Calculated properties

[PET-OMat-S (machine-learned potential)] (101)-oriented Cr2Mn3Al surface [P4/mmm], 10.6 Å thick film: E_surf = 2.83 J/m2
[DFT (LDA)] Y2Ni3ZnGa4 [P-4m2], Ni_Y^0 center, cell size N_atoms = 30: DOS near EF (about ±0.4 eV) = 0.633 states/eV per atom
[DFT-HSE06] BaYZn2Ge2 [P63/mmc], Cu substituting for Zn, 1 in 12 (remark: doubtful: the cells may be in different spin or electronic states, so their differences needn't come from the stated change): DOS near EF (about ±0.4 eV) = 0.335 states/eV per atom, spin polarization near EF = 24.05 %, net spin magnetic moment per cell = 3.668 μ_B, largest on-site spin moment = 0.180 μ_B
[LAK] In3Ga3P4As2 [Pmm2], O_i^0 center, relative to the pure elements, supercell of 24 atoms (remark: doubtful: it includes the strain energy of another functional's geometry): ΔEf = -1.60 eV
[DFT-r2SCAN] InAl2PSb2 [P3m1], neutral Al-on-Sb antisite (next to 1 Al and 3 In), 54-atom cell, from the pure elements: ΔEf = 1.39 eV
[DFT (LDA)] Zn3RuOs2F18 [P3]: largest on-site spin moment = 1.955 μ_B
[DFT (LDA)] Cu2HgSiSe4 [Pmn21], Sb substituting for Hg, 1 in 4 (remark: doubtful: it includes the strain energy of another functional's geometry): energy of substitution = 1.56 eV
[DFT-r2SCAN] 4H-Ag [P63/mmc], Ni_Ag center (site 1 of 2), 1/36 substitution: avg. dopant–NN distance (12 neighbors) = 2.840 Å, volume change per atom = -1.149 %
[DFT-HSE06] Cu3VSSe3 [R3m]: B0 = 35 GPa
[r2SCAN+SOC] ordered Ta0.6Nb0.4N [P-6m2], V_N^0 center (next to 3 Nb and 3 Ta), relative to the pure elements, supercell of 40 atoms: ΔEf = 5.00 eV
[DFT-HSE06] CrNi2 [I4/mmm], neutral Cr vacancy, 27-atom cell: DOS near EF (about ±0.4 eV) = 0.703 states/eV per atom
[r2SCAN+SOC] Sc3Rh4Cu [R-3m], Sc_Rh^0 center (14-fold site), cell size N_atoms = 32: DOS near EF (about ±0.4 eV) = 0.410 states/eV per atom
[r2SCAN+D3(BJ)-ATM] orthorhombic SrZrO3 [Pnma], P_O center (site 2 of 2), with 8.33% phosphorus: calculated HOMO-LUMO energy gap ΔEHL = 0.714 eV
[PET-OMat-S (machine-learned potential)] Nb2Co3Ir3 [Fmmm]: shear modulus (VRH average) = 155.6 GPa, E_Hill = 389.3 GPa, ω_max(Γ) of the simulation cell = 228.6 cm-1, NbIr3–NbCo3 mixing energy (Pm-3m endmembers as reference) = 5.547 meV per atom, isotropic Poisson ratio (VRH) = 0.251, vL (polycrystal) = 5.757 km/s
[DFT-PBEsol] (110)-oriented Mg2PdAu8 surface [C2/m], 3.9 Å thick film: DOS near EF (about ±0.2 eV) = 0.287 states/eV per atom
[DFT-r2SCAN] (100)-oriented Rh4CoNi5 surface [C2/m], 12.8 Å thick film: vacuum work function = 4.47 eV